Calculations on Sc3Se (space group Cmcm) with DFT (r2SCAN) yield a lattice parameter a of 3.613 Å, a lattice parameter b of 11.02 Å, a lattice constant c of 8.555 Å, a D_calc of 4.168 g/cm^3, an average nearest-neighbour interatomic distance of 2.771 Å and a Se–neighbour distance averaged over the 8 closest atoms of 2.797 Å.
With DFT (r2SCAN), we obtain for the Nb(Sc) defect in Sc₃Ir₂CoSn₃ (space group P6̄2m, #189) (1 out of 9) a lattice parameter a of 7.532 Å, a lattice constant c of 3.277 Å, a ⟨d⟩ from the doped site to its 13 NNs of 2.993 Å and a ΔV_atom/V_atom of -0.805 %.
Calculations on Mg₅Pt₃ (space group P1̄, #2) with DFT (PBEsol) yield a DOS within ~0.4 eV of EF of 0.350 states/eV per atom.
Calculations on CoIn₂(100) (space group Fddd, #70) (film thickness 5.2 Å) with PBEsol+DMFT yield a largest persistent d-electron local moment in the paramagnet of 1.208 μ_B, a largest equal-time local magnetic moment of any d shell of 1.659 μ_B and a ratio of the quasiparticle effective mass to the band mass of 2.802.